Compound & Space group & Theory & Result & experiment \\
\hline
Sr2AsCl & C2/c, no. 15 & r²SCAN & theoretical Kane energy of the transition across the least direct gap 0.00 eV; theoretical height of the onset of absorption above the band gap 0.11 eV & - \\
Fe8N & I4/mmm & r²SCAN & density 7.58 g/cm³; energy above competing phases -27 meV/atom; cohesive energy 4.74 eV/atom; states at Fermi level 0.36 per eV per atom & density 7.5 g/cm³ (x-ray density) \\